First-principles data

Within LDA, monoclinic Se2Te2TiZr (space group P2/m) is found to have a density of states within about 0.2 eV of the Fermi level of 0.317 states/eV per atom.
Within PBEsol, hexagonal MoN2Ti (space group P63/mmc) ((0001) biaxial strain, ε∥ = +2%, ε⊥ = 0) is found to have a density of states within about 0.2 eV of the Fermi level of 0.451 states/eV per atom.
Within rev-vdW-DF2, trigonal CGe2Mo2Sn (space group P3m1) (remark: doubtful: it includes the strain energy of another functional's geometry) is found to have an energy of formation of 0.56 eV per atom.
ScAl3B2N6 (space group Cm) was studied in PBEsol, where its volume equals 10.1 Å³ per atom.
Within PET-OMat-S (machine-learned potential), rhombohedral Cd2Mg2Se3Te (space group R3m) is found to have a shear modulus (Hill average) of 14.52 GPa, a Young's modulus (Hill average) of 38.98 GPa, an elastic constant C11 of 64.21 GPa, an elastic constant C12 of 31.34 GPa, an elastic constant C13 of 27.51 GPa and an elastic constant C33 of 70.19 GPa.
orthorhombic CuGaSSe (space group Pmm2) was studied in r²SCAN, where its energy of formation equals -0.63 eV per atom.
Within PBE, rhombohedral O3SiZn (space group R32) (remark: doubtful) is found to have a hole mass (harmonic mean over directions) of 1.295 m_e.
Within PBEsol, Ca2Mg2HfScGe4 (space group Amm2) (+0.8% biaxial strain in the (001) plane) is found to have a lattice constant a of 4.129 Å, a lattice constant b of 10.33 Å, a lattice constant c of 9.758 Å, a density of 5.128 g/cm³, a mean distance to the nearest neighbour of 2.721 Å and a shortest distance from Ge to its first shell of neighbours of 2.458 Å.
α-CsPbI3 (space group Pm-3m) was studied in LDA (VWN), where its computed smallest direct gap equals 1.314 eV.
Within EAM (force field), tetragonal Co3Cu3FeW (space group P-4m2) (remark: without LO-TO splitting) is found to have a top optical phonon of 294 cm⁻¹.
monoclinic Br6CsLi4Rb (space group C2/m) was studied in PBE, where its energy of formation equals -1.70 eV per atom.
trigonal SeSiSr3 (space group P3m1) (pressure: 2 GPa) was studied in PBE (remark: without LO-TO splitting), where its top optical phonon equals 280 cm⁻¹.
hexagonal C2SiTi (space group P63mc) was studied in PET-OMat-S (machine-learned potential) (remark: without LO-TO splitting), where its top optical phonon equals 780 cm⁻¹.
Within PBEsol, Pd3Cd7 (space group Im-3m) is found to have a computed band gap of 0.00 eV.
Within PBEsol, orthorhombic NbW (space group Cmmm) (pressure: 9 GPa) is found to have a volume of 15.9 Å³ per atom.
Within PBEsol, an isolated sheet of Se2W (isotropic in-plane strain of -0.5%) (remark: without LO-TO splitting) is found to have a top optical phonon of 311 cm⁻¹.
Within PBE, Al5P3Sb2 (space group R3m) is found to have an energy of formation of -0.36 eV per atom.
Within LDA, La2NiTiO6 (space group P4/mmm) is found to have a net moment of 0.05 μB per atom.
Within SCC-DFTB (tight binding), monoclinic Si (space group C2/m) is found to have a shear modulus (Hill average) of 56.03 GPa, a Young's modulus (Hill average) of 139.2 GPa, a Poisson's ratio (Hill average) of 0.242, a Vickers hardness (empirical estimate) of 8.460 GPa and a longitudinal speed of sound in a polycrystal of 8.655 km/s. When Si (Fd-3m) is measured, the shear modulus is 63.7 GPa (300 K, sqrt(C44(C11-C12)/2) from single-crystal constants), the Poisson's ratio is 0.28 (298 K) and the longitudinal speed of sound is 8.43 km/s (approximate). When Si (cubic, Fd-3m) is measured, the Knoop hardness is 1150 kgf/mm² (298 K). When Si (diamond cubic, Fd-3m) is measured, the Young's modulus is 179 GPa (298 K).
Within PBE, monoclinic InO2SeY (space group P2/m) (pressure: 10 GPa) is found to have a volume of 17.3 Å³ per atom.
Mo3ReS8 (space group Imm2) (+0.5% biaxial strain in the (010) plane) was studied in GFN1-xTB (tight binding) (remark: doubtful: it relaxed to a cell whose proportions differ from the given one's by over 8%), where its volume equals 17.9 Å³ per atom.
Na2TaNbO6 (space group R3) (-2% biaxial strain in the (0001) plane) was studied in HSE06@PBE, where its computed band gap equals 6.27 eV.
Within PBE, tetragonal Bi2CaMn (space group P4/nmm) (remark: not the ground state) is found to have a net moment of 0.92 μB per atom.
Within PBEsol, ZrHfO4 (space group I-4m2) (+3% biaxial strain in the (001) plane, other dimensions held) is found to have a computed smallest direct gap of 3.980 eV.